First-principles data

Si0.5Ge0.5(100)-(2×1):H surface (initially one H per dimer atom) with HCl added at a coverage of 4.9 nm⁻², recoil ejection of GeH2 from the surface, kick along the outward normal to the group GeH2 as a whole, which has 1 Ge-Si and 1 Ge-Ge bonds to the surface and whose Ge lies 3.36 Å below the highest atom, 1.22 nm² cell at 0 K by DFT-r2SCAN (remark: Bader's method divides the host's own bonds unreliably) → initial Bader charge of the Ge recoil atom 0.47 e, mean Bader charge ⟨q_Ge⟩ of its bonding partners before the recoil 0.00 e, mean Bader charge ⟨q_Si⟩ of its bonding partners before the recoil 0.09 e